First-principles data

| compound | symmetry | case | functional | result | lab value |
|---|---|---|---|---|---|
| trigonal Ru3SiP | P3m1 | - | r²SCAN | cell volume per atom 13.8 Å3/atom | - |
| cubic Ra2YTaO6 | Fm-3m | - | r²SCAN | total magnetic moment per atom 0.00 μB/atom | - |
| MoS2 grown at 1100 °C (anion share 1) with Nb at a doping level of 10^19.8 cm⁻³ | - | - | VASP (PBEsol with hybrid band edges) | base-10 logarithm of the hole concentration per cm³ 18.65; decimal logarithm of the solubility in atoms per cubic centimetre 20.48; supersaturation of the dopant -0.527 eV | - |
| hexagonal HfZr2 | P-6m2 | (11-20) face | r²SCAN | WF 4.24 eV | - |
| NaBaThF7 | P21/m | - | r²SCAN+U, at the ground state's structure | estimated depth of the Eu²⁺ 5d level below the conduction band minimum 0.24 eV | - |
| trigonal Tl2Mg2Te3 | P-3m1 | - | r²SCAN+rVV10 | total magnetic moment per atom 0.00 μB/atom | - |
| orthorhombic Ca2Si | Pnma | - | DD-r²SCANH | smallest vertical gap relative to the band gap Eg, both from DD-r2SCANH 0.00 eV | - |
| tetragonal BaMnCuP2 | I-4m2 | - | r²SCAN+rVV10 | E_form -0.86 eV/atom | - |
| YIr3B2 | C2/m | (001) surface | r²SCAN | WF 2.23 eV | - |
| trigonal PbThI6 | P-31c | - | HSE06 | calculated band gap 2.94 eV | - |
| chalcopyrite BeSiN2 | I-42d | - | r²SCAN | rigidity modulus 188 GPa; modulus of elasticity in tension 447 GPa | - |
| orthorhombic BaSnS3 | Pnma | (011) face | r²SCAN+rVV10 | γ_surf 0.56 J/m2 | - |
| Ga knocked out of GaP at +1% strain | - | - | VASP (LDA) | threshold displacement energy 9.12 eV; Frenkel energy 5.47 eV; barrier for return to the original site 0.377 eV; defect-pair relaxation volume V_rel -0.508 Å3 | - |
| MgNi4As2 | P42/mnm | - | r²SCAN | cell volume per atom 13.3 Å3/atom | - |
| trigonal Na2CoIrS4 | P-3m1 | (01-14) face, without spin polarization | r²SCAN+rVV10 | γ_surf 0.82 J/m2 | - |
| tetragonal LaAl4 | I4/mmm | - | r²SCAN | E_form -0.38 eV/atom | LaAl4 (phase not stated): formation enthalpy -42.2 kcal/mol (298 K) |